{"compound": "subsurface interstitial F under the Si-terminated ZrSi2(021) surface", "system": "axes c < a < b, the most weakly bound atom of an adsorbed layer of 4.9 F atoms/nm² (3 per cell), with the others left on the surface, most stable site 2.58 to 5.16 Å deep", "method": "RPBE on rescaled rev-vdW-DF2 geometries", "remark": "the same calculation in rev-vdW-DF2 missed its lab check on pure metals", "ΔE vs. F(ads) [eV]": 2.98}